DFT results

* Hf2CoIn (C2/m): r²SCAN Im ε_inter at ħω = 3 eV 15, Im ε_inter at ħω = 5 eV 11
* Fe2RhAl4 (P2/m): r²SCAN elastic stiffness C11 291 GPa, elastic stiffness C12 43.9 GPa, elastic stiffness C13 82.1 GPa, elastic stiffness C22 273 GPa, elastic stiffness C23 57.5 GPa, elastic stiffness C33 264 GPa
* Zr3NiO (Cmcm): r²SCAN density of states at the Fermi energy 0.63 per eV per atom
* Ag2BiSbTe4 (I-4m2): r2SCAN+rVV10 plasma frequency ω_p 2.21 eV, Fermi velocity v_F (rms) 4.92 ×10⁵ m/s, product of resistivity and mean free path 55.6 ×10⁻¹⁶ Ω m², lowest plasma frequency ω_p 1.43 eV, max. plasma freq. 2.51 eV, product of bulk resistivity and mean free path (ρ_0λ) along the optimal axis 45.1 ×10⁻¹⁶ Ω m²
* C10H10Cu3N4O12 (P21/c): r2SCAN+rVV10 K/G 1.98, compressional wave velocity 4.85 km/s, shear-wave speed c_s 2.66 km/s, mean sound velocity v_m 2.97 km/s, Debye temp. 424 K, minimum lattice thermal conductivity 1.3 W/m-K
* SrMnSn (P4/nmm): r²SCAN average Sr Bader charge 1.34 e, average Mn Bader charge 0.34 e, average Sn Bader charge -1.68 e
* ScGe (Pnma): r²SCAN reflectance (λ = 450 nm) 42 %, reflectance (λ = 550 nm) 45 %, reflectance (λ = 633 nm) 43 %, reflectance (λ = 650 nm) 43 %
* KRhO3 (R-3): r²SCAN distance between the nearest rhodium and oxygen atoms 1.95 Å, distance between the nearest potassium and oxygen atoms 2.55 Å
* thiospinel CuIr2S4 (Fd-3m): r²SCAN perceptual lightness L* 66, a* coordinate in CIELAB color space -2, b* coordinate in CIELAB colour space -1, C*_ab 2
* ilmenite-type CdSnO3: r²SCAN bandgap pressure coefficient α_P 34.0 meV/GPa, calculated volumetric deformation potential of the energy gap -5.01 eV, calculated logarithmic volume derivative of the minimum direct bandgap -4.94 eV, bulk modulus of elasticity 147 GPa [expt.: CdSnO3 (phase not stated): bulk modulus = 185 GPa]
* Sr2Mn2O5 (Cmmm): r2SCAN+U EFG V_zz (Sr) 5.30 ×10²¹ V/m², asymmetry parameter of the electric field gradient at Sr 0.37, magnitude of e²qQ/h at the Sr site 39.1 MHz, Sr NQR frequency ν_NQR (highest line) 6.45 MHz
* Ti3Pt2Ga (P4/mmm): r²SCAN number of electrons in occupied 4p states per Ga atom 2.5, occupied Ga 4p band centre relative to E_F -3.32 eV
* La4SnBi2Te (I-4m2): r2SCAN+rVV10 percentage of solar radiation absorbed by an opaque slab 61 %, visible light transmittance of a 10 nm film 40 %, hyperbolic spectral bandwidth Δ(ħω) 0.00 eV, average interband ε₂ between 800 and 2500 nm 15
* Ba2CdO2Br2 (C2/m): HSE calculated E_gap 4.76 eV
* Mg3PtIn3 (P63/mmc): r²SCAN formation enthalpy -0.34 eV/atom
* Pd3Cu7 (C2/m): r²SCAN mean atomic volume 12.6 Å3/atom
* Ba3Ta2O7 (I4/mmm): r²SCAN unscreened Drude plasma energy 3.41 eV, minimum unscreened plasma energy over polarizations 1.36 eV, first (lowest) plasmon energy 2.01 eV, above-plasmon transparency window width 0.38 eV, localized surface plasmon resonance quality factor −ε_1/ε_2 at 633 nm 1.5, percentage of solar radiation absorbed by an opaque slab 48 %
* Fr2Li3I5 (C2/m): r2SCAN+rVV10 mean atomic volume 39.0 Å3/atom
* Gd2TeI2 (R-3m): r2SCAN+rVV10 plasma frequency ω_p 1.51 eV, Fermi velocity v_F (rms) 3.07 ×10⁵ m/s, product of resistivity and mean free path 77.6 ×10⁻¹⁶ Ω m², lowest plasma frequency ω_p 0.23 eV, max. plasma freq. 1.84 eV, product of bulk resistivity and mean free path (ρ_0λ) along the optimal axis 52.2 ×10⁻¹⁶ Ω m²
* TiSb (P213), recoil-free γ-ray resonance absorption by antimony-121: r²SCAN Sb Mössbauer isomer shift with respect to InSb 0.72 mm/s, e²qQ for Sb 3.56 mm/s, EFG V_zz (Sb) -8.13 ×10²¹ V/m², asymmetry parameter of the electric field gradient at Sb 0.00
* EuAg5 (P6/mmm): r²SCAN Ag–Ag nearest-neighbor distance 2.82 Å, distance between the nearest europium and silver atoms 3.25 Å
* La6Rh2IrPt (R3): r²SCAN mean Bader atomic volume of lanthanum 28.1 Å3, mean Bader atomic volume of rhodium 32.1 Å3, mean Bader atomic volume of iridium 34.3 Å3, mean Bader atomic volume of platinum 34.6 Å3
* MgMnTi(PO4)3 (Cc): r2SCAN+U electron effective mass m* 2.30 m_0
* Ba3AuIn2 (C2/c): r²SCAN bulk resistivity times mean free path along the axis where the product is largest 81.2 ×10⁻¹⁶ Ω m²